With vdW-DF2, we obtain for Ag_Cu in HfCu2 (space group P6/mmm) (1-in-24 replacement) (remark: doubtful: it includes the strain energy of another functional's geometry) a substitution energy of 0.60 eV. With r2SCAN, we obtain for an isolated sheet of NbS2 (space group R3m) (4 layers thick) a work function of 5.43 eV. Calculations on RhSn2 (101) (space group I4/mcm) (t_film = 8.5 Å) with HISS yield a work function of 4.61 eV. Calculations on Au_Cu (site 5 of 5) in PtCu5 (space group Cm) (1-in-30 replacement) with HSE06 yield a substitution energy of 0.17 eV. Calculations on Ag2Zn8Ga (space group C2/m) with r2SCAN yield a density of states within about 0.4 eV of the Fermi level of 0.267 states/eV per atom. With Stillinger-Weber (force field), we obtain for Hg2Zn3Se3STe (space group Pm) a bulk modulus of 70 GPa. Calculations on the (010) surface of Li2ZrO3 (space group Cmmm) (9.5 Å film) with MACE-MPA-0 (machine-learned potential) yield a surface energy of 0.55 J/m². With r2SCAN, we obtain for Cs4H3Br (space group Pmmm) a volume of 38.3 Å³ per atom. Calculations on Fe_Ti in Ti3NbN4 (space group Pm-3m) (1-in-12 replacement) with PBEsol (remark: doubtful) yield a net spin moment of the cell of 3.225 μB. Calculations on VW7Mo4Pd4 (space group I4mm) with HSE06 yield a volume of 15.2 Å³ per atom. With SevenNet-l3i5 (machine-learned potential), we obtain for Sc2GaAlAs4 (space group Amm2) a volume of 26.6 Å³ per atom. With r2SCAN, we obtain for Te_Zn× in CdZn3S3Te (space group R3m) (32-atom supercell, elemental reference states) a defect formation energy of 3.56 eV. With AM05, we obtain for Si_Ge in Y3NiAl3Ge2 (space group P31m) (1-in-6 replacement) (remark: doubtful: it includes the strain energy of another functional's geometry) a substitution energy of 0.10 eV. With PBEsol, we obtain for Ga2Al3O8 (100) (space group C2/m) (t_film = 4.5 Å) a surface energy of 1.12 J/m². With r2SCAN+rVV10, we obtain for an isolated sheet of WSnS4 (space group C2/m) (4 layers thick) a density of states within about 0.2 eV of the Fermi level of 0.263 states/eV per atom. With PBEsol, we obtain for HgAlBSnO6 (space group R3) a shear modulus (Hill average) of 20.37 GPa, a Young's modulus (Hill average) of 56.06 GPa, a highest zone-centre vibration of the computed cell of 1103 cm⁻¹, a Poisson's ratio (Hill average) of 0.376, a longitudinal speed of sound in a polycrystal of 4.016 km/s and a transverse speed of sound in a polycrystal of 1.792 km/s.